SnPdTi2 (P4/mmm, tetragonal) by r²SCAN => unscreened plasma frequency 4.29 eV, rms electron group velocity at EF 4.64 ×10⁵ m/s, bulk resistivity × electron mean free path 13.4 ×10⁻¹⁶ Ω m², lowest free-carrier plasma energy 3.33 eV, ħω_p (max) 4.69 eV, ρλ product along the best axis 11.5 ×10⁻¹⁶ Ω m²